Simulation summary

MgAg<sub>2</sub> in #63 was studied in r2SCAN, where its enthalpy of formation equals -0.14 eV atom⁻¹.